Simulation summary

## CuSc3O6 [P-1]
r²SCAN results
density: 4.28 g/cm³
energy above competing phases: 82 meV/atom
cohesive energy: 6.27 eV/atom

## Co3Ge [P63/mmc]
r²SCAN results
density: 9.18 g/cm³
energy above competing phases: 117 meV/atom
cohesive energy: 4.45 eV/atom
states at Fermi level: 0.86 per eV per atom

## In4Si [P21/m]
r²SCAN results
density: 6.28 g/cm³
cohesive energy: 2.85 eV/atom
states at Fermi level: 0.309 per eV per atom

## AuTiS2 [R-3m]
r2SCAN+rVV10 results
density: 6.92 g/cm³
cohesive energy: 4.78 eV/atom
states at Fermi level: 0.385 per eV per atom